formula & space group & case & method & remark & substitution energy [eV] \\
\hline
TaSe2 & - & Nb substituting for Ta in a sheet, 1 in 12 & r2SCAN+SOC & doubtful: it includes the strain energy of another functional's geometry & -0.29 \\
Mg$_{2}$Mo$_{3}$O$_{8}$ & P6$_{3}$mc & point defect Bi$_{\mathrm{Mg}}$ (6-fold site), 1 in 4 & AM05 & doubtful: it includes the strain energy of another functional's geometry & 3.87 \\
Ga$_{3}$In$_{2}$P$_{2}$Sb$_{3}$ & Cm & point defect Mg$_{\mathrm{In}}$ (next to 2 P and 2 Sb), 1 in 6 & LDA & doubtful: it includes the strain energy of another functional's geometry & -0.27 \\
Mo3Te4 & R-3 & Br substituting for Te (3-fold site), 1 in 16 & PBEsol & - & -0.73 \\
Cu$_{3}$O$_{12}$Ru$_{4}$ & Im$\bar{3}$ & point defect N$_{\mathrm{O}}$, 1 in 24 & MACE-MPA-0 (machine-learned potential) & - & 2.65 \\
Sc6PtSn2 & P31m & Ga substituting for Sn, 1 in 12 & r2SCAN & - & 0.42 \\
Bi$_{3}$Pt$_{2}$Te & P$\bar{3}$ & point defect Br$_{\mathrm{Te}}$, 1 in 6 & optB88-vdW & doubtful: it includes the strain energy of another functional's geometry & 0.17 \\
ZrTi2Te6 & P-31m & Ta substituting for Ti, 1 in 6 & LDA & doubtful: it includes the strain energy of another functional's geometry & 1.37 \\
SbSc$_{5}$Se$_{4}$ & C2/m & point defect S$_{\mathrm{Se}}$ (site 1 of 2), 1 in 12 & PBEsol & - & -0.56 \\
Au$_{2}$GaSrZn & I$\bar{4}$m2 & point defect Cd$_{\mathrm{Ga}}$, 1 in 5 & AM05 & doubtful: it includes the strain energy of another functional's geometry & 0.42 \\
AgBaSbSe$_{3}$ & P2$_{1}$/m & point defect Bi$_{\mathrm{Sb}}$, 1 in 4 & LDA & doubtful: it includes the strain energy of another functional's geometry & -0.37 \\
ordered Sn$_{0.4}$Ge$_{0.6}$ & Cm & point defect Bi$_{\mathrm{Sn}}$ (site 1 of 4), 1 in 12 & r2SCAN & - & 0.92 \\
CuNb$_{4}$Si & P4/mcc & point defect Pd$_{\mathrm{Cu}}$, 1 in 8 & PBEsol & - & -0.34 \\
Pb$_{7}$S$_{2}$Se$_{3}$Te$_{2}$ & P$\bar{1}$ & point defect O$_{\mathrm{Se}}$ (site 1 of 2), 1 in 6 & r2SCAN+rVV10 & - & -0.24 \\
AlAs (aluminum arsenide) & P4$_{2}$/mnm & point defect Sb$_{\mathrm{As}}$, 1 in 16 & r2SCAN+D3(BJ) & doubtful: it includes the strain energy of another functional's geometry & 1.02 \\
YB$_{6}$ (yttrium hexaboride) & Pm$\bar{3}$m & point defect Al$_{\mathrm{B}}$, 1 in 24 & r2SCAN+SOC & doubtful: it includes the strain energy of another functional's geometry & 3.69 \\
Al$_{3}$CuRh$_{4}$ & Pmmm & point defect Pt$_{\mathrm{Rh}}$ (next to 8 Al and 6 Rh), 1 in 16 & HSE06 & - & 0.04 \\
Pt2CuS4 & P-1 & Te substituting for S (next to 2 Cu and 2 Pt), 1 in 24 & r2SCAN & - & 0.59 \\
AsCaFMgO$_{4}$ & C2/c & point defect Bi$_{\mathrm{Ca}}$, 1 in 4 & LDA & doubtful: it includes the strain energy of another functional's geometry & 6.91 \\
HgSe$_{6}$Zn$_{5}$ & P1 & point defect Cu$_{\mathrm{Zn}}$ (site 1 of 5), 1 in 20 & r2SCAN & doubtful & 1.75 \\
RuN2 & Pnnm & Cd substituting for Ru, 1 in 8 & r2SCAN+SOC & doubtful: it includes the strain energy of another functional's geometry & 1.38 \\
Sr$_{2}$GeO$_{4}$ (strontium orthogermanate) & P2$_{1}$/c & point defect Sn$_{\mathrm{Ge}}$, 1 in 4 & MACE-MPA-0 (machine-learned potential) & - & 1.63 \\
α-As2Te3 & C2/m & Fe substituting for Te (site 3 of 3), 1 in 18 & HSE06 & doubtful: it includes the strain energy of another functional's geometry & 1.86 \\
HfN$_{2}$Sn$_{2}$Zr$_{3}$ & P3m1 & point defect Na$_{\mathrm{Zr}}$ (site 1 of 3), 1 in 12 & PBEsol & doubtful & 1.99 \\
vysotskite (palladium sulfide) & P4$_{2}$/m & point defect Cl$_{\mathrm{S}}$, 1 in 16 & HSE06 & doubtful: it includes the strain energy of another functional's geometry & 0.74 \\
tetrataenite (FeNi) & - & point defect Re$_{\mathrm{Ni}}$, 1 in 16 & PBEsol & doubtful & 0.66 \\
In$_{9}$Mg$_{2}$Sn & P4/mmm & point defect Cu$_{\mathrm{Mg}}$, 1 in 4 & LDA & doubtful: it includes the strain energy of another functional's geometry & 0.66 \\
zinc-blende aluminum nitride & - & point defect Te$_{\mathrm{Al}}$, 1 in 27 & r2SCAN+rVV10 & - & 9.80 \\
CHf$_{2}$InTi & P2/m & point defect Sc$_{\mathrm{Hf}}$, 1 in 12 & r2SCAN & - & -0.52 \\
MgHgSe2 & I-42d & Ga substituting for Mg, 1 in 10 & PET-MAD-S 1.6 (machine-learned potential) & - & 1.44 \\
ordered GaP$_{0.75}$As$_{0.25}$ & Cmc2$_{1}$ & point defect Si$_{\mathrm{As}}$, 1 in 4 & PBEsol & - & 1.42 \\
NpOs$_{2}$Si$_{2}$ & I4/mmm & point defect Cu$_{\mathrm{Os}}$, 1 in 10 & PBEsol & - & 0.57 \\